## Sr2FeNbO6 (P21/c), (010) surface, 8.3 Å film
DFT-HSE06 results
remark: not the ground state
largest spin moment on one atom: 4.178 μB

## trigonal Sn₂NiF₆ (101̄0) surface (P3̄), film 15.2 angstroms in thickness
PBEsol+U results
largest spin moment on one atom: 1.800 μB

## cubic Mn₂CoAl (F4̄3m)
OFR2 results
remark: doubtful: the moment doesn't fit the electron count, so bands are partly filled on this k-mesh
largest spin moment on one atom: 3.459 μB

## monoclinic MnAt₂ (C2/m), neutral At vacancy, supercell of 36 atoms
DFT-HSE06 results
largest spin moment on one atom: 4.563 μB

## ilmenite-type NaMnCl₃ (101̄1) surface, film 10.8 angstroms in thickness
r²SCAN+rVV10 results
remark: doubtful: the result may have an error that comes from the set-up or the analysis
largest spin moment on one atom: 4.564 μB

## triclinic Ag₂PdCoF₆ (110) surface (P1̄), film 12.8 angstroms in thickness
DFT-r2SCAN results
largest spin moment on one atom: 3.025 μB

## KHS (Pmc21), P substituting for S (site 2 of 2), 1 in 8
optB88-vdW results
remark: doubtful: differences from other cells or methods may come from unequal k-meshes, smearings or other settings
largest spin moment on one atom: 0.796 μB

## CuMoO4-III (P-1)
DFT-r2SCAN results
remark: not the ground state
largest spin moment on one atom: 0.686 μB

## rhombohedral MnC₂O₆ (R3̄)
DFT (LDA) results
largest spin moment on one atom: 2.687 μB

## Sc7NiI12 (R-3)
optPBE-vdW results
largest spin moment on one atom: 0.466 μB

## trigonal MnS₂ (P3̄m1), isolated sheet, 1-layer-thick film
r²SCAN+rVV10 results
largest spin moment on one atom: 3.103 μB
orbital moment of the most magnetic element: -0.001 μB

## tetragonal Cs₄CrSe₄ (I4̄2m)
DFT-r2SCAN results
largest spin moment on one atom: 2.272 μB

## orthorhombic Cs₂IrOCl₅ (001) surface (Cmcm), film 8.6 angstroms in thickness
HISS results
largest spin moment on one atom: 0.863 μB

## trigonal LaIrSbO₆ (112̄0) surface (P312), film 5.3 angstroms in thickness
DFT-PBEsol results
largest spin moment on one atom: 0.376 μB

## rhombohedral In₅GaAlP₇ (R3m), neutral P vacancy (site 7 of 7), supercell of 42 atoms
SCAN0 results
largest spin moment on one atom: 0.140 μB

## tetragonal FeIn₂O₄ (I4₁/amd)
DFT-HSE06 results
largest spin moment on one atom: 3.529 μB